Computed values

formula, symmetry, system, measured, method, remark, net magnetization [μB per atom]
fcc Co, -, -, "saturation moment per atom 1.7 μB (fcc, bulk phase value)", WC, -, 1.61
Tl3Pr, Pm-3m, -, -, GGA-PBE, not the ground state, 0.65
Ni7Co2Fe2Cr, P-4m2, -, -, GGA-PBEsol, -, 1.04
CaMnBiBr, Pmm2, -, -, GGA-PBEsol, not the ground state, 1.23
Pt2PdCo3, P3m1, in the unit cell of Co3PdNi2, -, r²SCAN, -, 1.05
MnFePtNi5, Immm, "+2% uniaxial strain along [001], other dimensions held", -, r²SCAN, -, 1.34
Ga2MnTa, Cmmm, -, -, r²SCAN, -, 0.79
KMnBi, P4/nmm, -, -, r2SCAN+rVV10, -, 0.00
Fe2Cu2InAl, P-6m2, at 10 GPa, -, PW91, -, 0.69
V3MoSe8, C2/m, under biaxial strain of -1.6% in the (001) plane, -, GGA-PBEsol, -, 0.25
TiCo, Pm-3m, in the unit cell of CoGa, -, GGA-PBEsol, -, 0.00
hexagonal CoMnGe, -, "+2.4% biaxial strain parallel to (0001), zero out-of-plane strain", "unstrained CoMnGe (Ni2In type, P63/mmc): saturation moment per atom 0.9 μB", GGA-PBE, -, 1.08
η-Fe5Si3, -, under biaxial strain of +1% in the (0001) plane, "unstrained Fe5Si3 (D8_8 (Mn5Si3 type), P63/mcm): saturation moment per atom 0.606 μB (0 K)", GGA-PBE, -, 1.02
RhCo2Ag, P3m1, -, -, PW91, -, 0.97
MnCaAsBr, Pmm2, -, -, HSE, not the ground state, 1.25
LiFeAs, P4/nmm, -, -, LAK, -, 0.92